First-principles data

* YMg2AgAu4 [R-3m]: r²SCAN resistivity times mean free path along worst axis 18.6 ×10⁻¹⁶ Ω m²
* Mn2Pd3Sn [C2/m]: r²SCAN states at Fermi level with spin-orbit coupling 0.31 per eV per atom
* Cs2YUSe4 [P2/m]: HSE computed band gap 0.8 eV
* MnNb4S8 [P63/mmc]: r²SCAN colour CIELAB (L*) 65, colour CIELAB (a*) 0.00, colour CIELAB (b*) -4, colour CIELAB (C*) 4